We ran r2SCAN+rVV10 on the reaction O-H* + Hf(NEtMe)4 → O-Hf(NEtMe)3* + HNEtMe (Hf(NEtMe)4 = tetrakis(ethylmethylamido)hafnium) at a full inhibitor layer of trimethoxy(propyl)silane (bound by Si(nPr)(OMe)3 + H* → SiC5H13O2* + CH4O; 2.8 per nm²), less one molecule per cell, on amorphous SiO$_{2}$ surface with an OH density of 4.1 nm⁻² (1.45 nm² cell) (remark: not checked against measurements; crowded by its periodic images; from a constrained structure, not a true saddle; one patch of a glass that a learned potential made; the slab has a lower form) and found that its activation barrier from the adsorbed state is 0.19 eV.
When W(cyclo[CCHCHCHCH])Cp adsorbed on W(110) is calculated with rev-vdW-DF2, the nearest-neighbour distance from adsorbate W to surface W is 2.61 angstrom, the d(C_ads–W_surf), shortest is 2.14 angstrom, the length of the longest W-C bond within the adsorbed species is 2.38 angstrom and the largest C-C bond length inside the adsorbate is 1.50 angstrom.
When a surface Si atom (bonded to H and 3 Si; 0.3 Å below the adsorbate-free surface's top heavy atom) beside reacted HI (split into I (on Si) and H (on Si)) on bare Si(100), with buckled dimers (p(2×2)) (coverage 0.85 per nm²) is calculated with r2SCAN ΔSCF on r2SCAN+rVV10 geometries (remark: its lab check passed, but had no case like this; other products may be lower), the Si 2p3/2 XPS binding energy referred to the vacuum level of the surface before adsorption and calibrated to a single measured peak is 104.60 eV, the Si 2p3/2 relative binding energy (substrate line set to zero) is 0.36 eV, the initial-state part of BE(Si 2p3/2) − BE(substrate Si 2p3/2) is 0.14 eV and the final-state component of the Si 2p3/2 CLS (referenced to the substrate line) is 0.22 eV.
We ran rev-vdW-DF2 with HSE06 band edges on a gold dopant on a silicon site (AuSi) in beta-trisilicon tetranitride (with the pure elements as reservoirs) (remark: not converged with the cell's size; not checked against measurements) and found that its midgap formation energy is 8.65 eV and its stable charge state q at midgap E$_{F}$ is -2 e.
We ran DFT-HSE06 on interstitial chromium (Cr$_{\mathrm{i}}$) in zirconium(IV) oxide (P4$_{2}$/nmc) (remark: a lower state may be missing; less sure for a partly filled d or f shell; an unsure finite-size correction; a charge may not be stable; the host's gap may be too narrow; this method missed its lab check) and found that its (5+/4+) CTL above the VBM is 1.38 eV and its (5+/4+) CTL below the CBM is 4.35 eV.
When a C atom (in C6H18N3Ti; bonded to 3 H and N; one of 6 alike) of the adsorbed product of the step Ti(NMe2)4 → Ti(NMe2)3* + NMe2* on Mo(110), with half a layer of O in threefold hollows (2×1) (coverage 0.89 per nm²) is calculated with r2SCAN+rVV10 (remark: the product may have lower forms), the minimum C–H bond length is 1.09 angstrom, the maximum C–H bond length is 1.10 angstrom, the bond length d(C-N) is 1.45 angstrom and the height along the surface normal, measured from the adsorbate-free slab's topmost heavy atom is 2.5 angstrom.
When a Ga atom (bonded to 5 O; to 4 O without the defect; 2.68 Å from the defect) at an O vacancy (charge +2; the missing O was bonded to 1 In, 1 Ga and 2 Zn; nearest metals Zn at 1.8 Å, In at 2.1 Å, Zn at 2.5 Å, Ga at 2.7 Å and Zn at 3.1 Å) in amorphous phase of In-Ga-Zn-O with 2:1:3 cation stoichiometry is calculated with HSE06 on r2SCAN geometries (remark: such values missed their lab check; a learned potential made the glass; includes a lasting rearrangement of the glass), the ⁷¹Ga QCC (C_Q) is 24.7 MHz.
We ran DFT-r2SCAN on V_Al at the peak of the γ-line for 1/6[11-2] shear on the (111) plane in aluminium (Fm-3m) (remark: not checked against measurements) and found that its ΔE$_{seg}$ (site adjacent to the fault plane, nearest position, negative = segregation favored) is -0.084 eV.
We ran harmonic transition-state theory on optB88-vdW//rev-vdW-DF2 on the elementary step CH$_{3}$CH$_{2}$OH* → CH$_{2}$CH$_{2}$OH* + H* on EtCp-covered Ru(0001) (1.9 EtCp nm⁻²) (1.59 nm² cell) (remark: the same calculation in rev-vdW-DF2 missed its lab check on clean surfaces' barriers; any barrier to entering the layer is left out) and found that its log10 of the reactive sticking probability at 300 °C, assuming no blocking by the layer is -6.1.
We ran DFT-r2SCAN on interstitial F next to interstitial H in InGaZnO4 (P2/m) (Ga and Zn ordered in rows, charge 0, C1 symmetry, local vibrational mode: the 5th highest of 6) and found that its kinetic energy distribution (KED) fraction for the more strongly contributing of 2 O atoms located 2.31 Å from the defect F is 0.65, its kinetic energy distribution (KED) fraction for the F atom in the defect is 0.08, its fraction of the mode's kinetic energy on an O atom 2.31 Å from the defect's F (smaller fraction of 2 such atoms) is 0.06, its squared amplitude of the normalised mass-weighted eigenvector on one O atom at a distance of 0.97 Å from the defect H is 0.06 and its kinetic energy distribution (KED) fraction for the H atom in the defect is 0.04.
When the polar dissociation of an isolated SiHCl$_{2}$I molecule to SiHClI⁺ and Cl⁻ by electron impact is calculated with r2SCAN-D4//ωB97X-D3(BJ) (remark: not checked against measurements), the thermochemical threshold at 0 K is 8.58 eV.
We ran r2SCAN+rVV10 on the reaction Hf* + 4 Cl* + NH3(g) → Hf vacancy + HfCl4(NH3)(g) at a top Hf atom (originally bonded to 4 O and 3 Cl) on Cl-terminated m-HfO$_{2}$(-111) (9.2 Cl nm⁻²) (1.31 nm² cell) (remark: not checked against measurements; includes the strain of a crowded layer; may include a rearrangement of the surface) and found that its overall reaction energy per atom removed is 0.44 eV.